* beta-Si3N4 (P63/m), Ti on Si's site next to interstitial H, charge -2, spin 1/2, about Cs symmetry: PBEsol on HSE06 geometries sum of H atomic spin populations 0.01 electrons, sum of N atomic spin populations 0.16 electrons, sum of Si atomic spin populations 0.10 electrons, sum of Ti atomic spin populations 0.72 electrons
* α-quartz silicon(IV) oxide (P3_221), H–vacancy complex (H_i–V_Si), q = 0, S = 1/2, approximately C1 symmetry: DFT-HSE06 sum of H atomic spin populations 0.00 electrons, sum of O atomic spin populations 1.00 electrons, sum of Si atomic spin populations 0.01 electrons